DFT results

Compound	Symmetry	System	Theory	Remark	E_f [eV]
trigonal Y3PdZn3Si2	P31m	neutral palladium self-interstitial, 27-atom cell, from the pure elements	mBEEF	doubtful: it includes the strain energy of another functional's geometry	1.1
hexagonal SrAl2As2	P63/mmc	neutral missing aluminum atom, 40-atom cell, from the pure elements	HSE06	doubtful: it includes the strain energy of another functional's geometry	3.4
triclinic CuAl7	P1	neutral carbon at an interstitial site, 32-atom cell, Cu-rich	LDA	doubtful: it includes the strain energy of another functional's geometry	1.3
triclinic CsP2H3O6	P-1	neutral missing oxygen atom (site 2 of 6), 24-atom cell, from the pure elements	MACE-MPA-0 (machine-learned potential)	-	3.7
monoclinic Pb4S2SeTe	Pm	neutral missing selenium atom, 32-atom cell, from the pure elements	LDA	doubtful: it includes the strain energy of another functional's geometry	2.4
ScCu4Ga3O8	P2/m	neutral Cu interstitial, 32-atom cell, from the pure elements	AM05	doubtful: it includes the strain energy of another functional's geometry	3.4
orthorhombic lithium aluminum diselenide (LiAlSe2)	Pna21	neutral missing selenium atom (site 1 of 2), 32-atom cell, from the pure elements	LDA	doubtful: it includes the strain energy of another functional's geometry	3.5
trigonal Pb3Sn3SSe5	P3m1	neutral antisite tin on the selenium sublattice (site 2 of 5), 36-atom cell, from the pure elements	vdW-DF-cx	doubtful: it includes the strain energy of another functional's geometry	2.3
CaMgSn6	P4/mmm	neutral Ca-on-Mg antisite, 32-atom cell, from the pure elements	PBEsol	-	-1.7
tetragonal La12Y3In	P4/mmm	neutral missing lanthanum atom (site 4 of 5), 32-atom cell, from the pure elements	PBEsol	-	1.8
tetragonal NbCuAl2	P4/mmm	neutral nitrogen at an interstitial site, 32-atom cell, from the pure elements	PET-OMAD-S (machine-learned potential)	-	-0.4
monoclinic WSn3S5Se3	Cm	neutral antisite tungsten on the tin sublattice (next to 5 S and 1 Se), 24-atom cell, from the pure elements	HSE06	doubtful: it includes the strain energy of another functional's geometry	-0.9
TiSn4Se10	P-3m1	neutral Sn vacancy (site 1 of 2), 45-atom cell, from the pure elements	rVV10	-	3.8
tetragonal Ti2PdIn	P4/mmm	neutral carbon at an interstitial site, 32-atom cell, from the pure elements	PET-OMAD-S (machine-learned potential)	-	-1.1
monoclinic Sn2GeSiO8	P2/m	neutral antisite silicon on the tin sublattice, 48-atom cell, from the pure elements	MACE-MPA-0 (machine-learned potential)	-	-2.4
hexagonal Ta4B3Sn	P63/mmc	neutral antisite tin on the tantalum sublattice (6-fold site), 48-atom cell, from the pure elements	PET-OMat-S (machine-learned potential)	-	6.1
orthorhombic Sc2GaAl2N5	Imm2	neutral missing aluminum atom (site 2 of 2), 50-atom cell, from the pure elements	PET-OMat-S (machine-learned potential)	-	8.4
monoclinic InGa2Al5P8	Pm	neutral antisite aluminum on the gallium sublattice (site 1 of 2), 32-atom cell, from the pure elements	SG4	-	-0.3
rhombohedral CuGaSi2O6	R3	neutral missing oxygen atom (next to 1 Cu and 2 Si), 40-atom cell, from the pure elements	PBEsol	-	4.2
orthorhombic Zr3Ni4Sb2As2	Fmm2	neutral missing antimony atom, 33-atom cell, from the pure elements	PET-OMat-S (machine-learned potential)	-	3.7
orthorhombic W2S3Se	Imm2	neutral oxygen at an interstitial site, 24-atom cell, from the pure elements	rVV10	-	-0.1
Ba2MgAu4Zn3	P-4m2	neutral Au vacancy (site 3 of 3), 30-atom cell, from the pure elements	r2SCAN	-	1.8
tetragonal Ca2AgCu3Sn4	P-4m2	neutral antisite copper on the tin sublattice (site 1 of 3), 30-atom cell, from the pure elements	r2SCAN	doubtful	0.6
tetragonal CrNi14Cu	P4/mmm	neutral nitrogen at an interstitial site, 32-atom cell, from the pure elements	r2SCAN+rVV10	-	0.4